We ran r2SCAN+U on Pr4CoIr3O14 (R-3m) and found that its heat of formation is -2.25 eV/atom.
When NiMn2VO6 (P1) is calculated with r2SCAN+U+rVV10, the theoretical smallest direct gap is 1.21 eV.
We ran DFT-r2SCAN on cubic perovskite potassium cobalt fluoride and found that its net magnetic moment μ is 0.00 Bohr magnetons per atom.
We ran DFT-r2SCAN on LuCrF5 (P4/mmm) and found that its average volume per atom is 20.1 A^3/atom.
When BiScS3 (R3c) is calculated with DFT-r2SCAN, the average volume per atom is 24.0 A^3/atom.
We ran DFT-PBE on Ca2PdGe3 (P6/mmm) and found that its crystallographic density Dx is 5.00 g/cm^3, its E_compound − E_competing phases is -35 meV atom⁻¹, its cohesive energy is 3.80 eV/atom and its N(EF) is 0.24 per eV per atom.
When LaSeBr (Pbca) is calculated with r2SCAN+rVV10, the heat of formation is -2.31 eV/atom.
When Ba2OTe (P4/nmm) is calculated with r2SCAN+rVV10, the bulk modulus B0 is 41 GPa.
We ran DFT-r2SCAN on AlF3 (P213) and found that its crystallographic density Dx is 3.25 g/cm^3 and its cohesive energy is 5.30 eV/atom. Experimentally, AlF3 (R-3c) has a density of 3.197 g/cm³ (293 K) and a cohesive energy of 2067.5 kJ/mol, or 5.3571 eV per atom (298.15 K, enthalpy of atomisation at 298 K).
When Rb2NaLiO2 (P4/nmm) is calculated with DFT-r2SCAN, the average volume per atom is 16.5 A^3/atom.
We ran r2SCAN+U on LaAc3Fe4O12 (C2/m) and found that its average volume per atom is 12.6 A^3/atom.
We ran r2SCAN+rVV10 on BiInO3 (R-3) and found that its heat of formation is -1.55 eV/atom.
We ran r2SCAN+rVV10, for its lowest face on Ba2Au (Fm-3m) and found that its E_surf is 0.38 J m-2 and its workfunction ϕ is 2.32 eV.
When Th2OsCl2 (P-3m1) is calculated with r2SCAN+rVV10, the crystallographic density Dx is 8.65 g/cm^3, the cohesive energy is 6.28 eV/atom and the N(EF) is 0.233 per eV per atom.
When LiHf2N (P63/mmc) is calculated with DFT-r2SCAN, the heat of formation is -0.78 eV/atom.
When LiNiF4 (Cmc2_1) is calculated with r2SCAN+U, the crystallographic density Dx is 3.50 g/cm^3.
When NaCrTiO4 (Pmma) is calculated with DFT-r2SCAN, the maximum local magnetic moment is 2.38 μ_B, the magnetization is 0.00 T and the energy advantage of parallel spin alignment over the best alternative arrangement is -12 meV per magnetic atom.
When Ba2OI2 (Ibam) is calculated with HSE06, on r2SCAN+rVV10's cells, the linear pressure coefficient of Eg from HSE06 is -135 meV per GPa and the HSE06 band gap volume deformation potential is 3.69 eV.
When CsCe3Br10 (Fm-3m) is calculated with r2SCAN+U, the bulk modulus B0 is 36 GPa.
When AcBiNi2O6 (R3) is calculated with r2SCAN+U, the heat of formation is -1.80 eV/atom.
When Cs3Ag3Bi2 (I-43m) is calculated with DFT-HSE06, the theoretical energy gap is 0.49 eV.
We ran an optimally tuned hybrid (PBE-based) on K2LiRhCl6 (Fm-3m) and found that its tuned short-range exact-exchange admixture is 42.1 % and its spread of the Wannier function used for tuning is 1.32 Å².
When V2CoB6 (R-3m) is calculated with DFT-r2SCAN, the heat of formation is -0.46 eV/atom.
When CdSc2S4 thiospinel (temperature: 300, carriers: electrons, doping: 19) is calculated with AMSET in r2SCAN, the AMSET-calculated electron mobility μe at 300 K is 114 cm2/V·s, the n-type Seebeck coefficient S (10¹⁹ cm⁻³, 300 K, AMSET) is -148 μV K⁻¹ and the maximum n-type power factor at 300 K (AMSET) is 5.3 μW/(cm K²). When CdSc2S4 (spinel, Fd-3m) is measured, the electron mobility is 41 cm²/(V s) (1.4e+14 carriers per cm³, n-type, Li-doped).
We ran r2SCAN+rVV10 on ReTeS (F-43m) and found that its crystallographic density Dx is 8.98 g/cm^3, its E_compound − E_competing phases is -30 meV atom⁻¹ and its cohesive energy is 4.97 eV/atom.
When Fe4NiPd2Au (P4/mmm) is calculated with DFT-r2SCAN, the maximum local magnetic moment is 3.15 μ_B, the magnetization is 1.49 T, the Fermi-level spin polarization magnitude is 55 % and the energy advantage of parallel spin alignment over the best alternative arrangement is 104 meV per magnetic atom.
When PdPtZn2Sb2 (P-4m2) is calculated with DFT-r2SCAN, the G is 30 GPa and the E is 82 GPa.
When Li3Ni7Zn2B6 (C222) is calculated with DFT-r2SCAN, the average volume per atom is 9.8 A^3/atom.
When NaSnF3 (sodium trifluorostannate) (P6_3mc) is calculated with DFT-r2SCAN, the net magnetic moment μ is 0.00 Bohr magnetons per atom.
We ran DFT-PBE on LaBiCu2S4 (Pc) and found that its average volume per atom is 20.7 A^3/atom.
When Hf3ZrNi2 (Fmm2) is calculated with DFT-PBE, the crystallographic density Dx is 11.35 g/cm^3, the E_compound − E_competing phases is 5 meV atom⁻¹, the cohesive energy is 6.16 eV/atom and the N(EF) is 0.95 per eV per atom.
When Li11Mg2N5 (R3m) is calculated with DFT-r2SCAN, the heat of formation is -0.51 eV/atom.